Simulation summary

compound, case, functional, remark, "infrared intensity (per cell, summed over both in-plane directions) [km/mol]"
α-cristobalite SiO₂(101) slab bearing 4.9 single silanols (≡Si-OH) per square nanometer of surface, "band of the rock of CH3 bonded to C (the 2nd highest in wavenumber of 5 such; 2 modes per cell) at the reacting site after the step O-HfCl3* + tBuOH → O-HfCl2(OtBu)* + HCl (earlier: HfCl4 binds at O-H and loses Cl as HCl), 1.6 nm² surface cell", DFT (PBEsol), "not checked against measurements; the product may have lower forms; rough, from few k-points", 30